{"formula": "amorphous InGaZnO4", "case": "O atom (bonded to 3 In and 1 Ga; to 2 In and 1 Ga without the defect; 2.63 Å from the defect) at interstitial H (charge -1; as H on metal; nearest metals In at 1.8 Å, In at 1.8 Å, Ga at 2.7 Å, Ga at 3.1 Å and In at 3.2 Å)", "xc": "HSE06 on r²SCAN geometries", "remark": "such values missed their lab check; a learned potential made the glass; usually not the lowest form at this charge", "C_Q(¹⁷O) [MHz]": -1.77}